DFT results

HSEsol gives YPd2Sn2 (space group P4/nmm) a volume of 20.9 Å³ per atom.
SCAN gives VWGe4 (space group C2/m) a calculated band gap of 0.00 eV.
DFT-LDA gives CBrN (space group P4/nmm) a lowest optical phonon at the zone centre (negative if imaginary) of 60.64 cm⁻¹.
hybrid DFT (HSE06) predicts that MgZn8 (space group I4/mmm) has a formation energy of 0.01 eV per atom.